Calculated properties

A (100) slab of Sc$_{2}$PdCu$_{2}$ (No. 139) (9.9 Å slab) was studied in DFT-HSE06 (remark: doubtful: it includes the strain energy of another functional's geometry), where its surface energy equals 1.66 J/m².